DFT results

With harmonic transition-state theory on r²SCAN+rVV10//rev-vdW-DF2, we obtain for the reaction HN(CH3)2* → N(CH3)2* + H* on Si-terminated tetragonal MoSi2(112) (remark: the same calculation in rev-vdW-DF2 missed its lab check on barriers) a log10 of the forward rate constant in s⁻¹ at 200 °C of 3.4, a log10 of the forward rate constant in s⁻¹ at 300 °C of 5.1, a log10 of the forward rate constant in s⁻¹ at 400 °C of 6.3, a log10 of the backward rate constant in site⁻¹ s⁻¹ at 300 °C and unit coverages of -0.1 and a log10 of the reactive sticking probability at 300 °C of 0.0.

Calculations on *CH3Cl → *CH3 + *Cl on Mo3Si(110) (Si-terminated) with harmonic transition-state theory on r²SCAN+rVV10//rev-vdW-DF2 (remark: the same calculation in rev-vdW-DF2 missed its lab check on barriers) yield a log10 of the forward rate constant in s⁻¹ at 200 °C of 1.4, a log10 of the forward rate constant in s⁻¹ at 300 °C of 3.3, a log10 of the forward rate constant in s⁻¹ at 400 °C of 4.7, a log10 of the backward rate constant in site⁻¹ s⁻¹ at 300 °C and unit coverages of -8.3 and a log10 of the reactive sticking probability at 300 °C of -7.3.

Calculations on the elementary step cyclo[CH(O)CH2CHCHCHCH]* + O* -> cyclo[CCHCH2CH(O)CHCH]* + OH* on the Ru(10-15) surface with harmonic transition-state theory on optB88-vdW//rev-vdW-DF2 (remark: the same calculation in rev-vdW-DF2 missed its lab check on barriers) yield a common logarithm of the rate constant of the forward reaction in s⁻¹ per site, at 200 °C and unit coverages of -1.0, a common logarithm of the rate constant of the forward reaction in s⁻¹ per site, at 300 °C and unit coverages of 1.4, a common logarithm of the rate constant of the forward reaction in s⁻¹ per site, at 400 °C and unit coverages of 3.2 and a log10 of the backward rate constant in site⁻¹ s⁻¹ at 300 °C and unit coverages of 5.9.

With harmonic transition-state theory on r²SCAN+rVV10//rev-vdW-DF2, we obtain for the reaction of adsorbed H2O with adsorbed Cl to form adsorbed HCl and adsorbed OH on the Al-terminated (110) facet of Al3Ta (remark: the same calculation in rev-vdW-DF2 missed its lab check on barriers; a lower minimum lies just before the saddle) a common logarithm of the rate constant of the forward reaction in s⁻¹ per site, at 200 °C and unit coverages of 7.2, a common logarithm of the rate constant of the forward reaction in s⁻¹ per site, at 300 °C and unit coverages of 8.0 and a common logarithm of the rate constant of the forward reaction in s⁻¹ per site, at 400 °C and unit coverages of 8.6.

Calculations on the reaction CH3CHCH2* → CH2CHCH2* + H* on Mo(110) with harmonic transition-state theory on optB88-vdW//rev-vdW-DF2 (remark: the same calculation in rev-vdW-DF2 missed its lab check on barriers) yield a log10 of the forward rate constant in s⁻¹ at 200 °C of 10.0, a log10 of the forward rate constant in s⁻¹ at 300 °C of 10.5, a log10 of the forward rate constant in s⁻¹ at 400 °C of 10.9, a log10 of the backward rate constant in site⁻¹ s⁻¹ at 300 °C and unit coverages of 4.7 and a log10 of the reactive sticking probability at 300 °C of 0.0.

With harmonic transition-state theory on r²SCAN+rVV10//rev-vdW-DF2, we obtain for the reaction of adsorbed Ta(CH3O)2 with adsorbed H to form adsorbed Ta(CH3O) and adsorbed CH3OH on the Si-terminated (10-12) facet of TaSi2 (remark: the same calculation in rev-vdW-DF2 missed its lab check on barriers; a lower path, on which other bonds change too, may exist) a common logarithm of the rate constant of the forward reaction in s⁻¹ per site, at 200 °C and unit coverages of -5.7, a common logarithm of the rate constant of the forward reaction in s⁻¹ per site, at 300 °C and unit coverages of -2.3, a common logarithm of the rate constant of the forward reaction in s⁻¹ per site, at 400 °C and unit coverages of 0.0 and a log10 of the backward rate constant in site⁻¹ s⁻¹ at 300 °C and unit coverages of 7.4.

With harmonic transition-state theory on r²SCAN+rVV10//rev-vdW-DF2, we obtain for the CH3CH + O → CH2CH + OH reaction with all species adsorbed on Cu(111) (remark: the same calculation in rev-vdW-DF2 missed its lab check on barriers) a common logarithm of the rate constant of the forward reaction in s⁻¹ per site, at 200 °C and unit coverages of 5.7, a common logarithm of the rate constant of the forward reaction in s⁻¹ per site, at 300 °C and unit coverages of 6.9, a common logarithm of the rate constant of the forward reaction in s⁻¹ per site, at 400 °C and unit coverages of 7.8 and a log10 of the backward rate constant in site⁻¹ s⁻¹ at 300 °C and unit coverages of 2.2.

With harmonic transition-state theory on r²SCAN+rVV10//rev-vdW-DF2, we obtain for CH3Cl* dissociation into CH3* + Cl* on ScSi(010) (Sc/Si termination, c < a < b setting) (remark: the same calculation in rev-vdW-DF2 missed its lab check on barriers; the program warned about an electronic state) a log10 of the forward rate constant in s⁻¹ at 200 °C of 11.1, a log10 of the forward rate constant in s⁻¹ at 300 °C of 11.3, a log10 of the forward rate constant in s⁻¹ at 400 °C of 11.5 and a log10 of the backward rate constant in site⁻¹ s⁻¹ at 300 °C and unit coverages of -13.9.

With harmonic transition-state theory on r²SCAN+rVV10//rev-vdW-DF2, we obtain for the reaction Al(CH3CH(CH2)CH3)* → Al* + CH3CH(CH2)CH3* on Al-terminated θ-CuAl2(001) (remark: the same calculation in rev-vdW-DF2 missed its lab check on barriers; the saddle has no imaginary mode on a rigid slab) a log10 of the forward rate constant in s⁻¹ at 200 °C of 7.4, a log10 of the forward rate constant in s⁻¹ at 300 °C of 8.2, a log10 of the forward rate constant in s⁻¹ at 400 °C of 8.8 and a log10 of the backward rate constant in site⁻¹ s⁻¹ at 300 °C and unit coverages of 8.1.

With harmonic transition-state theory on RPBE//rev-vdW-DF2, we obtain for the reaction Sc(Cp)* + H* → Sc* + CpH* on Al/Sc-terminated Al3Sc(111) (remark: the saddle is only one stage's, and another may be higher; DFT didn't follow the whole path) a common logarithm of the rate constant of the forward reaction in s⁻¹ per site, at 200 °C and unit coverages of -21.8, a common logarithm of the rate constant of the forward reaction in s⁻¹ per site, at 300 °C and unit coverages of -15.9, a common logarithm of the rate constant of the forward reaction in s⁻¹ per site, at 400 °C and unit coverages of -11.8 and a log10 of the backward rate constant in site⁻¹ s⁻¹ at 300 °C and unit coverages of 7.0.

With harmonic transition-state theory on r²SCAN+rVV10//rev-vdW-DF2, we obtain for the reaction MoO2(NH)* → MoO2* + NH* on Mo/N-terminated β-Mo2N(001) (remark: the same calculation in rev-vdW-DF2 missed its lab check on barriers) a log10 of the forward rate constant in s⁻¹ at 200 °C of 2.3, a log10 of the forward rate constant in s⁻¹ at 300 °C of 4.1, a log10 of the forward rate constant in s⁻¹ at 400 °C of 5.4 and a log10 of the backward rate constant in site⁻¹ s⁻¹ at 300 °C and unit coverages of 1.3.

With harmonic transition-state theory on r²SCAN+rVV10//rev-vdW-DF2, we obtain for CH3N(CH)CH2(a) → CH3N(CH)CH(a) + H(a) on the Ir(111) facet (remark: the same calculation in rev-vdW-DF2 missed its lab check on barriers) a log10 of the forward rate constant in s⁻¹ at 200 °C of 9.3, a log10 of the forward rate constant in s⁻¹ at 300 °C of 10.1, a log10 of the forward rate constant in s⁻¹ at 400 °C of 10.7 and a log10 of the backward rate constant in site⁻¹ s⁻¹ at 300 °C and unit coverages of 6.7.

Calculations on dissociation of adsorbed CH3Cl into CH3* and Cl* on Si-terminated C54 TiSi2(111) with harmonic transition-state theory on optB88-vdW//rev-vdW-DF2 (remark: the same calculation in rev-vdW-DF2 missed its lab check on barriers) yield a log10 of the forward rate constant in s⁻¹ at 200 °C of 4.2, a log10 of the forward rate constant in s⁻¹ at 300 °C of 5.7, a log10 of the forward rate constant in s⁻¹ at 400 °C of 6.8, a log10 of the backward rate constant in site⁻¹ s⁻¹ at 300 °C and unit coverages of -4.7 and a log10 of the reactive sticking probability at 300 °C of -6.8.

With harmonic transition-state theory on RPBE//rev-vdW-DF2, we obtain for the reaction cyclo[CH2CH2CHCHCH]* → CpH* + H* on Al/Ir-terminated IrAl(110) a log10 of the forward rate constant in s⁻¹ at 200 °C of 8.1, a log10 of the forward rate constant in s⁻¹ at 300 °C of 9.1, a log10 of the forward rate constant in s⁻¹ at 400 °C of 9.8 and a log10 of the backward rate constant in site⁻¹ s⁻¹ at 300 °C and unit coverages of 3.8.

With harmonic transition-state theory on rev-vdW-DF2, we obtain for the reaction CHC* → CH* + C* on Si-terminated TiSi(210) (axes b < c < a) (remark: this method missed its lab check on barriers; the surface itself rearranges) a log10 of the forward rate constant in s⁻¹ at 200 °C of 2.7, a log10 of the forward rate constant in s⁻¹ at 300 °C of 4.5, a log10 of the forward rate constant in s⁻¹ at 400 °C of 5.9 and a log10 of the backward rate constant in site⁻¹ s⁻¹ at 300 °C and unit coverages of 8.8.

With harmonic transition-state theory on rev-vdW-DF2, we obtain for the surface reaction CCHCO_ads → CHC_ads + CO_ads over Co(0001) (remark: this method missed its lab check on barriers) a log10 of the forward rate constant in s⁻¹ at 200 °C of 8.7, a log10 of the forward rate constant in s⁻¹ at 300 °C of 9.6, a log10 of the forward rate constant in s⁻¹ at 400 °C of 10.2 and a log10 of the backward rate constant in site⁻¹ s⁻¹ at 300 °C and unit coverages of 1.2.